| formula | space group | functional | result |
|---|---|---|---|
| Fe2Pt5Rh | #55 | r²SCAN | mean Bader effective charge QB of Fe 1.01 e; mean Bader effective charge QB of Rh -0.03 e; mean Bader effective charge QB of Pt -0.40 e |
| Hf5AlSn2 | I4/mcm | r²SCAN | mean Bader effective charge QB of Hf 0.91 e; mean Bader effective charge QB of Al -1.27 e; mean Bader effective charge QB of Sn -1.65 e |
| AsCrLi4O6 | #5 | r²SCAN+U | mean Bader effective charge QB of Li 0.90 e; mean Bader effective charge QB of Cr 1.83 e; mean Bader effective charge QB of As 2.80 e; mean Bader effective charge QB of O -1.37 e |
| Ca3Ga2P4 | #15 | r²SCAN | mean Bader effective charge QB of Ca 1.46 e; mean Bader effective charge QB of Ga 0.82 e; mean Bader effective charge QB of P -1.50 e |
| Ni3Pt2Zn4 | C2/m | r²SCAN | mean Bader effective charge QB of Ni 0.01 e; mean Bader effective charge QB of Pt -0.92 e; mean Bader effective charge QB of Zn 0.45 e |
| Cr2NbNi9 | #123 | r²SCAN | mean Bader effective charge QB of Nb 1.28 e; mean Bader effective charge QB of Cr 0.83 e; mean Bader effective charge QB of Ni -0.33 e |
| InRh3V2 | #123 | r²SCAN | mean Bader effective charge QB of V 1.16 e; mean Bader effective charge QB of Rh -0.94 e; mean Bader effective charge QB of In 0.50 e |
| FeMoTa | #129 | r²SCAN | mean Bader effective charge QB of Ta 0.69 e; mean Bader effective charge QB of Mo -0.29 e; mean Bader effective charge QB of Fe -0.40 e |
| AuCu2Hf | #59 | r²SCAN | mean Bader effective charge QB of Hf 1.76 e; mean Bader effective charge QB of Cu -0.29 e; mean Bader effective charge QB of Au -1.18 e |
| stannite-type Ag2S4SnZn | - | r²SCAN | mean Bader effective charge QB of Ag 0.44 e; mean Bader effective charge QB of Zn 0.97 e; mean Bader effective charge QB of Sn 1.59 e; mean Bader effective charge QB of S -0.86 e |
| As2MnO7 | #4 | r²SCAN+U | mean Bader effective charge QB of Mn 2.12 e; mean Bader effective charge QB of As 2.86 e; mean Bader effective charge QB of O -1.12 e |
| F9K5Pu | #36 | r²SCAN+U | mean Bader effective charge QB of K 0.89 e; mean Bader effective charge QB of Pu 2.78 e; mean Bader effective charge QB of F -0.80 e |
| CaGa2Pt2Sc | #164 | r²SCAN | mean Bader effective charge QB of Ca 1.45 e; mean Bader effective charge QB of Sc 1.65 e; mean Bader effective charge QB of Pt -1.66 e; mean Bader effective charge QB of Ga 0.11 e |
| Ag4Ba3Ga2 | #12 | r²SCAN | mean Bader effective charge QB of Ba 1.25 e; mean Bader effective charge QB of Ag -0.69 e; mean Bader effective charge QB of Ga -0.50 e |
| CuGeNiRh | #216 | r²SCAN | mean Bader effective charge QB of Ni 0.02 e; mean Bader effective charge QB of Rh -0.51 e; mean Bader effective charge QB of Cu 0.19 e; mean Bader effective charge QB of Ge 0.31 e |
| NiPd4Cu | P4/mmm | r²SCAN | mean Bader effective charge QB of Ni 0.35 e; mean Bader effective charge QB of Pd -0.15 e; mean Bader effective charge QB of Cu 0.26 e |
| CaCu3O(PO4)3 | P21/m | r²SCAN | mean Bader effective charge QB of Ca 1.69 e; mean Bader effective charge QB of Cu 1.45 e; mean Bader effective charge QB of P 3.86 e; mean Bader effective charge QB of O -1.36 e |
| Ag2Ge2LaSr | #164 | r²SCAN | mean Bader effective charge QB of Sr 1.42 e; mean Bader effective charge QB of La 1.60 e; mean Bader effective charge QB of Ag -0.57 e; mean Bader effective charge QB of Ge -0.94 e |
| C6H10N4 | #14 | r²SCAN+rVV10 | mean Bader effective charge QB of C 0.63 e; mean Bader effective charge QB of H 0.13 e; mean Bader effective charge QB of N -1.26 e |
| CuCr4Se8 | F-43m | r²SCAN | mean Bader effective charge QB of Cu 0.50 e; mean Bader effective charge QB of Cr 1.22 e; mean Bader effective charge QB of Se -0.67 e |
| Bi6La5Sr | #12 | r²SCAN+rVV10 | mean Bader effective charge QB of Sr 1.38 e; mean Bader effective charge QB of La 1.55 e; mean Bader effective charge QB of Bi -1.52 e |
| ordered Cs0.75K0.25Au | #47 | r²SCAN | mean Bader effective charge QB of Cs 0.76 e; mean Bader effective charge QB of K 0.81 e; mean Bader effective charge QB of Au -0.77 e |
| Al9Hf2Rh3 | #15 | r²SCAN | mean Bader effective charge QB of Hf 1.31 e; mean Bader effective charge QB of Rh -4.64 e; mean Bader effective charge QB of Al 1.26 e |
| CaIrNb | #129 | r²SCAN | mean Bader effective charge QB of Ca 1.36 e; mean Bader effective charge QB of Nb 1.09 e; mean Bader effective charge QB of Ir -2.45 e |